Simulation summary

silicon dangling bond back-bonded to three N atoms with an H atom added, near the interface of Si3N4 on GaN(1-100), 5.0 Å into the a-Si3N4 from interface 2 by r²SCAN (remark: one site in one model; a lower structure may be missing; a form with H as a separate proton is probably lower; not checked against measurements) -> energy gained by binding H, relative to interstitial H 4.6 Å into a-Si3N4, for E_F at the GaN valence-band edge -4.12 eV, hydrogen binding energy relative to the interstitial 4.6 Å inside amorphous Si3N4, with the Fermi level at the middle of the GaN band gap (positive if bound) -1.76 eV